DFT results

- AlN in the flat-layer P6_3/mmc-type hexagonal structure (planarity imposed), with Mg on 25% and Ta on 12.5% of cation sites, lattice-matched in plane to wurtzite (0001), biaxially strained by -1%, one SQS supercell (Al₃₀Mg₁₂Ta₆N₄₈): HSE06 on r2SCAN+rVV10 geometries (remark: this method missed its lab check) calculated E_gap (counting any defect levels) 1.6 eV
- m-phase Hf₀.₅Zr₀.₅O₂ with P21/c symmetry, Hf₁₆Zr₁₆O₆₄ SQS supercell, one configuration, matched to the polar phase's (011) plane at 0% biaxial strain, own lowest-energy orientation: HSE06 on r2SCAN+rVV10 geometries (remark: not checked against measurements) calculated E_gap 5.7 eV
- polar orthorhombic HfO₂ whose cation sites are 6.25% Gd and 6.25% Sc, with 3.12% of the O sites vacant to compensate, relaxed lattice parameters and positions (zero stress), one Hf₂₈Gd₂Sc₂O₆₂ SQS, no configurational averaging: HSE06 hybrid DFT (remark: not checked against measurements; 4f levels left out) calculated E_gap (counting any defect levels) 5.2 eV
- w-ZnS with a 180° domain wall on (101̄0), zigzag-type domain wall, IDB* configuration, strained biaxially by -2% transverse to the polar axis: r2SCAN+rVV10 (remark: not checked against measurements; small changes of the gap are unreliable) calculated E_gap (of a single domain, on the supercell's k-mesh) 2.8 eV, calculated E_gap (with the walls, on the supercell's k-mesh) 2.8 eV, ΔEv (relative to single domain) 0.00 eV, conduction-band edge shift relative to a single domain 0.05 eV
- monoclinic P21/c ZrO₂ co-doped with Ca (3.12%) and Nb (6.25%) on the cation sublattice, relaxed lattice parameters and positions (zero stress), one Zr₂₉Nb₂CaO₆₄ SQS, no configurational averaging: HSE06 hybrid DFT (remark: not checked against measurements) calculated E_gap (counting any defect levels) 4.7 eV
- monoclinic P21/c ZrO₂ co-doped with Al (6.25%) and Ta (6.25%) on the cation sublattice, relaxed lattice parameters and positions (zero stress), one Zr₂₈Al₂Ta₂O₆₄ SQS, no configurational averaging: r2SCAN meta-GGA (remark: not checked against measurements) calculated E_gap (counting any defect levels) 4.1 eV
- O-deficient Si-doped monoclinic HfO₂ (P21/c), 3.12% of cations replaced by Si and 3.12% of O sites vacant without charge compensation, relaxed lattice parameters and positions (zero stress), one Hf₃₁SiO₆₂ SQS, no configurational averaging: HSE06 hybrid DFT (remark: not checked against measurements) calculated E_gap (counting any defect levels) 2.2 eV
- wurtzite Al₀.₇₅Sc₀.₂₅N:Ti with 12.5% cation-site substitution and 4.17% of cation sites vacant for charge compensation, relaxed lattice parameters and positions (zero stress), one Al₂₈Sc₁₂Ti₆N₄₈ SQS, no configurational averaging: HSE06 on r2SCAN+rVV10 geometries (remark: this method missed its lab check) calculated E_gap (counting any defect levels) 3.3 eV